Calculated properties

* RuSc3C3 (space group Cmcm): DFT-r2SCAN ρλ product along the least favorable axis 37.6 ×10⁻¹⁶ Ω m², charge-current spin polarization Pj 28 %
* SnPt6Ni5 (space group Immm): DFT-r2SCAN ρλ product along the least favorable axis 11.5 ×10⁻¹⁶ Ω m², charge-current spin polarization Pj 59 %